r²SCAN+rVV10 predicts that the TaBaRbS4(100) surface [Pnma, no. 62] (top layer Rb, then 2 S, S, Ta and BaS, from the bulk band edges) has an E_vac − E_VBM of 5.6 eV.

r2SCAN gives the TaAlSr4O8(111) surface [Cmmm, no. 65] (top layer a half layer of O, then 2 Sr, from the bulk band edges) an E_vac − E_VBM of 4.2 eV.

r2SCAN gives the (110) surface of Zn3BeS4 [I-42m] (ending in ZnBeS2 over S, from the bulk band edges) an E_vac − E_VBM of 6.5 eV.

HSE06 gives the (11-1) surface of Cu2ZnSnSeS3 [P1] (ending in SnS2 over Cu, from the bulk band edges) an E_vac − E_VBM of 5.4 eV.

HSE06 gives the (100) surface of RbAu [Pm-3m] (ending in half a plane of Au over Rb, from the bulk band edges) an E_vac − E_VBM of 4.5 eV.

HSE06 predicts that the (001) surface of LaY3Se6 [P21/m] (ending in half a plane of Y over Se, from the bulk band edges) has an E_vac − E_VBM of 5.1 eV.

As measured, SnS (Pnma) has an ionisation energy of 4.71 eV (single crystal, 300 K, XPS). r²SCAN+rVV10 predicts that the alpha-SnS(101) surface (top layer Sn, then Sn and S, from the bulk band edges) has an E_vac − E_VBM of 4.8 eV.

r²SCAN+rVV10 predicts that the (210) surface of In3GaSb4 [P-43m] (ending in half a plane of InGa over Sb, from the bulk band edges) has an E_vac − E_VBM of 4.5 eV.

r2SCAN predicts that the MgBaSi(001) surface [Pnma, no. 62] (top layer Ba, then Si, from the bulk band edges) has an E_vac − E_VBM of 1.9 eV.

r2SCAN predicts that the (0001) surface of Y2AlF9 [P-3m1] (ending in half a plane of F over Y, from the bulk band edges) has an E_vac − E_VBM of 10.9 eV.

r2SCAN gives the Cs2Ca3S4O16(100) surface [P21/c, no. 14] (top layer O, then SO2, from the bulk band edges) an E_vac − E_VBM of 7.6 eV.

r²SCAN+rVV10 predicts that the (120) surface of GeF2 [Pnma] (ending in F over Ge, from the bulk band edges) has an E_vac − E_VBM of 7.3 eV.

HSE06 gives the RhLi3H6(001) surface [Pnma, no. 62] (top layer H, then Li, 2 H and Rh, from the bulk band edges) an E_vac − E_VBM of 6.2 eV.

r2SCAN predicts that the (01-12) surface of akimotoite (MgSiO3) [R-3] (ending in O over O and Mg, from the bulk band edges) has an E_vac − E_VBM of 7.2 eV.

HSE06 predicts that the ScCa2SbO6(001) surface [P21/c, no. 14] (top layer 2 O, then ScSb, from the bulk band edges) has an E_vac − E_VBM of 7.3 eV.

r²SCAN+rVV10 predicts that the SnSrBa2Se4(001) surface [P2/m, no. 10] (top layer a half layer of BaSn, then 2 Se, from the bulk band edges) has an E_vac − E_VBM of 3.2 eV.

HSE06 predicts that the (210) surface of K2Te3 [Pnma] (ending in KTe over Te, from the bulk band edges) has an E_vac − E_VBM of 4.3 eV.

HSE06 predicts that the RuVAs(311) surface [F-43m, no. 216] (top layer V, then As, from the bulk band edges) has an E_vac − E_VBM of 5.1 eV.

HSE06 predicts that the La2TeS2(01-11) surface [P-3m1, no. 164] (top layer S, then La, from the bulk band edges) has an E_vac − E_VBM of 5.7 eV.

HSE06 gives the (10-1) surface of Ag3PO4 [C2/c] (ending in half a plane of Ag over O, from the bulk band edges) an E_vac − E_VBM of 5.9 eV.

HSE06 gives the CaH6S4O16(010) surface [P-1, no. 2] (top layer 2 H (out of H2O2), then 2 O (out of H2O2) and O, from the bulk band edges) an E_vac − E_VBM of 9.7 eV.

HSE06 predicts that the SnAg2TeS2(110) surface [Cmc21, no. 36] (top layer AgSnTeS, then Ag, from the bulk band edges) has an E_vac − E_VBM of 5.8 eV.

HSE06 gives the Ge3N4(100) surface [I-43d, no. 220] (top layer a half layer of N, then 2 Ge, from the bulk band edges) an E_vac − E_VBM of 7.1 eV.

r2SCAN gives the YLaO3(011) surface [Ibca, no. 73] (top layer LaO, then O, from the bulk band edges) an E_vac − E_VBM of 4.6 eV.